Computed values

Crystal; Symmetry; Method; Result; experimental value
Al₂Co₂GeO₈; #12; r2SCAN+U; "crystal density 4.84 g/cm^3; E_hull (compound itself excluded from the hull) 63 meV atom⁻¹"; -
MgCs₂Cl₄; #62; r²SCAN; "crystal density 2.93 g/cm^3; E_hull (compound itself excluded from the hull) 15 meV atom⁻¹; E_coh 3.44 eV/atom"; -
SnRb₂Cl₂F₂; #62; r2SCAN+rVV10; "crystal density 3.64 g/cm^3; E_hull (compound itself excluded from the hull) 21 meV atom⁻¹; E_coh 3.71 eV/atom"; -
K2TlW2Mo2O12; P-4m2; r²SCAN; "crystal density 7.20 g/cm^3; E_hull (compound itself excluded from the hull) 69 meV atom⁻¹; E_coh 5.55 eV/atom; DOS at the Fermi level 0.20 per eV per atom"; -
MoO₂; #160; r2SCAN+rVV10; "crystal density 6.35 g/cm^3; E_coh 5.97 eV/atom"; "MoO2 (monoclinic, P21/c): cohesive energy = 5.9898 eV per atom (0 K); MoO2 (rutile-type): density = 6.47 g/cm³"
Bi₂Te₃; #164; r2SCAN+rVV10; "crystal density 7.46 g/cm^3; E_hull (compound itself excluded from the hull) -59 meV atom⁻¹; E_coh 2.79 eV/atom"; "Bi2Te3 (R-3m): cohesive energy = 2.34 eV per atom (heats of formation); Bi2Te3 (tetradymite structure, R-3m): density = 7.86 g/cm³ (from X-ray cell)"
Ca₂Te₅Cl₂; #63; rev-vdW-DF2; "crystal density 4.99 g/cm^3; E_hull (compound itself excluded from the hull) 113 meV atom⁻¹; DOS at the Fermi level 0.26 per eV per atom"; -
TiIr; Cmmm; r²SCAN; "crystal density 13.43 g/cm^3; E_coh 6.86 eV/atom; DOS at the Fermi level 0.645 per eV per atom"; -
Zn₂SiO₄ phase III; -; r2SCAN+rVV10; "crystal density 4.33 g/cm^3; E_hull (compound itself excluded from the hull) 14 meV atom⁻¹; E_coh 5.07 eV/atom"; Zn2SiO4 (willemite, R-3): density = 4 g/cm³ (specific gravity of mineral)
NiCo₂MnNb₂Sb₃; #44; r²SCAN; "crystal density 8.30 g/cm^3; E_hull (compound itself excluded from the hull) 51 meV atom⁻¹; E_coh 4.52 eV/atom; DOS at the Fermi level 0.58 per eV per atom"; -
ScO₂; #71; r²SCAN; "crystal density 3.20 g/cm^3; E_coh 6.26 eV/atom"; -
MgMnVB₂O₆; #34; r²SCAN; "crystal density 3.83 g/cm^3; E_hull (compound itself excluded from the hull) 55 meV atom⁻¹; E_coh 6.05 eV/atom"; -
MgPo; #186; r2SCAN+rVV10; "crystal density 5.32 g/cm^3; E_hull (compound itself excluded from the hull) -366 meV atom⁻¹; E_coh 2.86 eV/atom"; MgPo (NiAs type, P63/mmc): density = 6.7 g/cm³ (calculated from lattice parameters)
Pt₂CuCaO₆; #12; r2SCAN+U; "crystal density 7.34 g/cm^3; E_hull (compound itself excluded from the hull) 39 meV atom⁻¹"; -
Ga₅InN₆; #26; r²SCAN; "crystal density 6.31 g/cm^3; E_coh 4.31 eV/atom"; -
MoTiBa₂O₆; #225; r²SCAN; "crystal density 6.56 g/cm^3; E_hull (compound itself excluded from the hull) 5 meV atom⁻¹; E_coh 6.16 eV/atom; DOS at the Fermi level 0.25 per eV per atom"; -
GaZnDy; #187; r²SCAN; "crystal density 8.35 g/cm^3; E_hull (compound itself excluded from the hull) 13 meV atom⁻¹; DOS at the Fermi level 0.12 per eV per atom"; -
V₆PtHgBa₁₀O₂₄; #174; r2SCAN+U; "crystal density 5.17 g/cm^3; E_hull (compound itself excluded from the hull) 78 meV atom⁻¹"; -
PtAsP; #198; r2SCAN+rVV10; "crystal density 9.99 g/cm^3; E_hull (compound itself excluded from the hull) 17 meV atom⁻¹; E_coh 4.91 eV/atom"; -
BeCo₃Si₄; #12; r²SCAN; "crystal density 5.38 g/cm^3; E_hull (compound itself excluded from the hull) 46 meV atom⁻¹; E_coh 4.95 eV/atom; DOS at the Fermi level 0.44 per eV per atom"; -
Ir₆HfLuTe₄; #164; r2SCAN+D4; "crystal density 13.75 g/cm^3; E_hull (compound itself excluded from the hull) 640 meV atom⁻¹; DOS at the Fermi level 0.47 per eV per atom"; -
CaN₄; #139; r²SCAN; "crystal density 2.37 g/cm^3; E_hull (compound itself excluded from the hull) 65 meV atom⁻¹; E_coh 4.58 eV/atom; DOS at the Fermi level 0.61 per eV per atom"; -
InCoSc₂; #123; r²SCAN; "crystal density 5.73 g/cm^3; E_hull (compound itself excluded from the hull) -9 meV atom⁻¹; E_coh 4.26 eV/atom; DOS at the Fermi level 0.44 per eV per atom"; -
Cu₂RaO₄; #69; r2SCAN+U; "crystal density 5.96 g/cm^3; E_hull (compound itself excluded from the hull) -27 meV atom⁻¹"; -